First-principles data

Sn4S2Se5Te (space group P3m1, No. 156) was studied in HSE06+D3(BJ), where its computed bandgap equals 0.0 eV.